Computed values

Sr₂Sc (R3̄m) by OFR2 → mean density of states in a window of roughly ±0.2 eV centred on EF 2.353 states/eV per atom, mean Fermi velocity ⟨vF⟩ 1.276 10⁵ m/s
Re₂CoSn₃ (Cmmm) by PBEsol+SOC → mean density of states in a window of roughly ±0.2 eV centred on EF 0.841 states/eV per atom